DFT results

| compound | symmetry | case | functional | remark | ionisation energy [eV] |
|---|---|---|---|---|---|
| CaTiF6 | Fm-3m | (001) surface, 4.1 Å film | DFT-LDA | - | 8.93 |
| Sr2Ti2Bi2OF2 | I4/mmm | (100) facet, 4.1 Å film | HSE06 hybrid DFT | doubtful: this k-mesh is coarse for a metal | 3.52 |
| BaAl2Te4 | P4/nbm | (101) facet, 5.2 Å film | DFT (PBEsol) | - | 5.06 |
| fluorite-type uranium dinitride | - | (111) facet, 18.1 Å film | r2SCAN meta-GGA | - | 5.61 |
| Ta3TeI7 | P63mc | sheet, 2 layers | MGGAC | doubtful | 5.66 |
| CsRb2MgBr5 | Immm | (100) facet, 10.5 Å film | HSE06 hybrid DFT | - | 6.02 |
| SrPo | Fm-3m | (001) surface, 6.8 Å film | DFT-LDA | - | 5.09 |
| LaCuS2 | Pnma | (100) facet, 7.2 Å film | HLE16 | - | 6.70 |
| Cs2KIrF6 | Fm-3m | (110) surface, 9.6 Å film | r²SCAN+SOC | - | 3.84 |
| As2Te3 (arsenic telluride) | - | two-dimensional (2D) nanosheet | rMS-RPBEl | - | 4.80 |
| CuC2NH2Br | - | Te substituting for Br in a sheet, 16.7% Te | HISS | - | 5.34 |
| PdSeO3 (palladium selenite) | - | neutral missing Se atom in a sheet, 40-atom cell | MS-PBEl | doubtful | 5.23 |